Computed values

| Crystal | Space group | Case | experiment | Functional | Remark | Result |
|---|---|---|---|---|---|---|
| monoclinic intermetallic TiMo2Al8 | Cm, monoclinic | - | - | TPSS | - | DOS near EF (about ±0.4 eV) 0.443 states/eV per atom |
| orthorhombic chromium manganese carbide CrMn2C | Cmcm, orthorhombic | O_i (q = 0) center, 24-atom cell | - | r²SCAN | - | max. displacement of host atoms 2.321 angstrom |
| trigonal intermetallic Mo3IrPtAl3 | P3, trigonal | - | - | r²SCAN | - | DOS near EF (about ±0.4 eV) 0.726 states/eV per atom |
| tetragonal intermetallic RhGa4Al | I4/mcm, tetragonal | - | - | SCAN | - | calculated E_gap 0.00 eV |
| chalcopyrite-type ZnGeP2 | - | - | formation enthalpy -96.7 kJ/mol | LDA | - | formation enthalpy -0.23 eV per atom |
| monoclinic Sc5SiSeS3 | Cm, monoclinic | - | - | HSE12s | - | DOS near EF (about ±0.4 eV) 0.350 states/eV per atom; mixing energy relative to Sc5SiSe4 and Sc5SiS4 in the I4/m structure 8.215 meV per atom |
| (10-10) trigonal zirconium molybdenum nitride ZrMoN2 surface | P31m, trigonal | 10.6 Å film | - | HISS | - | calculated E_gap 0.19 eV |
| (001) orthorhombic intermetallic HfZr5In6 surface | Immm, orthorhombic | 6.6 Å film | - | r²SCAN | - | DOS near EF (about ±0.2 eV) 1.129 states/eV per atom |
| LiLa2NbO6 | P21/c | (010) surface, 11.5 Å film | - | HSE06 | - | calculated minimum direct band gap 4.844 eV |
| tetragonal Ni5GeS2 | I4/mmm, tetragonal | Ni_Ge (q = 0) center, 32-atom cell | - | HSE06 | - | degree of spin polarisation around EF 35.45 %; maximum local spin moment 1.317 Bohr magnetons |
| tetragonal intermetallic WMo2Cr | P4/mmm, tetragonal | - | - | r²SCAN | - | DOS near EF (about ±0.4 eV) 0.624 states/eV per atom |
| (001) monoclinic zirconium fluoride ZrF4 surface | P21/c, monoclinic | 11.5 Å film | - | sX-LDA | - | ionization potential (IP) 12.42 eV |
| (110) orthorhombic PdRb2Cl3I surface | Amm2, orthorhombic | 8.2 Å film | - | r²SCAN+rVV10 | - | ionization potential (IP) 5.34 eV |
| CuSn2 | Pnma | (100) surface, 10.7 Å film | - | HSEsol | - | E_vac − EF 4.44 eV |
| trigonal zirconium iron arsenide Zr6FeAs2 | P31m, trigonal | - | - | HSE06 | - | DOS near EF (about ±0.4 eV) 0.651 states/eV per atom |
| bixbyite V2O3 | - | Mn_V center (site 1 of 2), 1 in 16 | - | r²SCAN+rVV10 | doubtful: it includes the strain energy of another functional's geometry | energy of substitution 1.19 eV |
| CaTaN2 | R-3m | (11-20) surface, 9.4 Å film | - | r²SCAN+SOC | - | DOS near EF (about ±0.2 eV) 0.232 states/eV per atom |
| tetragonal Co2LaBP | I4mm, tetragonal | - | - | r²SCAN | - | lattice constant a 3.646 angstrom; lattice constant c 10.90 angstrom |
| lanthanum aluminum germanide LaAl2Ge2 | - | (11-20) thin film, about 8 Å thick, with Sr for the outermost La | - | HSE06 | - | calculated E_gap 0.00 eV |
| Bi2Te2Se | P21/m | (010) surface, 4.3 Å film | - | r²SCAN | - | E_surf 0.16 J/m² |
| magnesium hafnium nitride MgHf4N5 | - | (001) thin film, about 9 Å thick ({100} on the underlying cubic axes), with Ca for the outermost Mg | - | PBEsol | - | DOS near EF (about ±0.2 eV) 0.188 states/eV per atom |
| (100) orthorhombic platinum tin sulfide PtSnS surface | Pca21, orthorhombic | 12.2 Å film | - | MS0 | - | ionization potential (IP) 4.81 eV |
| AcLaS4 | Cm | - | - | PET-OMat-S (machine-learned potential) | - | volume per atom 27.2 Å3/atom |
| rhombohedral Pu2LaB6C3 | R-3m, rhombohedral | - | - | LDA | not the ground state | magnetic moment per atom 0.75 μB/atom |
| (10-10) hexagonal intermetallic Sc3RuAl3Sn2 surface | P-62m, hexagonal | 18.0 Å film | - | r²SCAN+rVV10 | - | E_surf 1.38 J/m² |
| tetragonal intermetallic Ag3Cu7 | P4mm, tetragonal | - | - | HSE06 | doubtful: it includes the strain energy of another functional's geometry | formation enthalpy 0.06 eV per atom |
| triclinic Y6Ge2SbSe3 | P-1, triclinic | - | - | HSE12s | - | DOS near EF (about ±0.4 eV) 0.191 states/eV per atom |
| TlHSnF6 | P1 | Nb substituting for Sn, 1 in 4 | - | HSEsol | - | calculated largest energy gap near the Fermi level 3.282 eV; calculated energy of the lowest unoccupied state relative to the highest occupied state 2.243 eV; M_tot per cell 1 Bohr magnetons; maximum local spin moment 0.539 Bohr magnetons |
| C14 TaCo2 | P63/mmc | Ga substituting for Co (site 2 of 2), 4.17% Ga | - | r²SCAN | - | lattice constant a 4.787 angstrom; lattice constant c 7.827 angstrom; doped-site bond distance d_avg, averaged over the 6 nearest neighbours 2.435 angstrom; per-atom volume change ΔV/V0 1.021 % |
| MgAl2B6 | - | (10-10) film, about 14 Å thick ({11-20} on the underlying hexagonal axes), with Ga for the outermost Al | - | PBEsol | - | mean nearest-neighbour distance 1.933 angstrom; z_max − z_min of the atomic positions 12.82 angstrom; distance from a substituted site to the nearest host atom in the film 2.461 angstrom |
| tetragonal palladium bromide PdBr2 | P42/mnm, tetragonal | Se_Br center, 6.25% Se | - | PBEsol+DMFT | - | max. long-lived d moment (PM state) 0.145 Bohr magnetons; largest instantaneous d-shell magnetic moment 0.970 Bohr magnetons |
| trigonal hafnium tin sulfide Hf2SnS6 | P-31m, trigonal | - | - | LDA | doubtful: it includes the strain energy of another functional's geometry | formation enthalpy -1.24 eV per atom |